compound	theory	remark	activation energy for adatom hopping along the easiest direction [eV]	activation energy for adatom exchange with a surface atom [eV]
single Pt atom adsorbed on Cu(100) at a biaxial strain of −1.5%	GGA-PBEsol	not checked against measurements	0.967	0.972
single Ge atom adsorbed on Ir(100)	GGA-PBEsol	the same calculation in r2SCAN+rVV10 missed its lab check on barriers	0.941	1.609